Pt_Zn in zincite (zinc oxide) (charge -1, spin 1/2, about Cs symmetry, nucleus: Pt with 3 O at 2.04 to 2.29 Å and 2 Zn at 2.67 to 2.68 Å, part of the defect and with the most spin) was studied in HSE06 (remark: transition-metal guests' couplings missed their lab check; much of the isotropic part may be the PAW potential's error; the orbital term is left out, and may be large), where its isotropic ¹⁹⁵Pt hyperfine coupling constant A_iso equals 4080 MHz.